Computed values

Ga2Al2P3Sb (#160) by evGW@r2SCAN -> calculated lowest direct band-gap energy E_dir 1.368 eV
AgAlSe2 (#115), +2.4% biaxial strain in the (001) plane by PBEsol -> calculated lowest direct band-gap energy E_dir 0.547 eV [experiment: unstrained AgAlSe2 (chalcopyrite, I-42d): band gap = 2.55 eV]
CGe2Si5 (#121), +1.5% shear strain between [110] and [001] by r²SCAN -> softest optical mode frequency at q = 0 (negative if unstable) 157.9 cm⁻¹
Au2Al2Se3Te (C2) by rMGGAC -> electron band mass 0.26 mₑ
W3Rh5 (#38), at 4.5 GPa by LDA -> N(E) within ~0.2 eV of EF 0.787 states/eV per atom
Ca4Zn2SbAsBi2 (Cm) by PBEsol -> softest optical mode frequency at q = 0 (negative if unstable) 44.81 cm⁻¹
In3AlSb2As2 (#5), at 0.5 GPa by HSE06 -> a-axis lattice constant 13.79 Å, cell length b 6.212 Å, c-axis length 6.205 Å, theoretical density 5.332 g/cm^3, average distance from each atom to its closest neighbor 2.588 Å, distance from arsenic to the closest atom in its first coordination shell 2.475 Å
Nb3CoMo4 (#123) by optB86b-vdW -> N(E) within ~0.2 eV of EF 0.918 states/eV per atom, spin polarization ratio near the Fermi energy -12.79 %, maximum local spin moment 1.144 μ_B